Compound	Space group	Case	Theory	Magnetization M [Bohr magnetons per atom]
inverse Heusler Mn2RuSn	-	(111) plane strained biaxially by -1.5%	optB86b-vdW+SOC	1.75
gold manganese zirconium selenide (Au2MnZrSe4)	Fmm2	-	GGA-PBEsol	0.00